Computed values

* Ge(100)-(2×1), with one H on each dimer atom, etch step (*Ge)2(*GeH)Ge• + CHF3(g) → (*Ge)2(*GeH)GeF + CHF2(g) (the dangling bond taking F from CHF3), 1.28 nm² cell: r2SCAN+rVV10 dipole change Δμ per cell along the outward surface normal (TS minus starting surface) 0.17 e Å, TS Hirshfeld charge (reacting Ge atom) 0.11 e, TS Hirshfeld charge (reacting C atom) 0.22 e, TS Hirshfeld charge (reacting F atom) -0.20 e, dipole moment change Δμ_z per cell (z pointing out of the surface, after minus before the step, any volatile product removed) -0.20 e Å
* (100) surface of Si0.5Ge0.5 whose dimers each carry OH on silicon and H on germanium, on alternate sides of the row, etch step (*Ge)2(*GeH)Si(OH) + HBr(g) → (*Ge)(*GeH)SiBr(OH) + *GeH (HBr breaking the Si-Ge back bond), Si site with initial bond lengths Si-O 1.66 Å and Si-Ge 2.39, 2.39, 2.46 Å, breaking the 2.39 Å bond, 1.22 nm² cell: r2SCAN+rVV10 (remark: one random arrangement of the alloy) out-of-plane dipole change per cell with the reaction products still adsorbed (relative to the surface before reaction, positive outwards) -0.17 e Å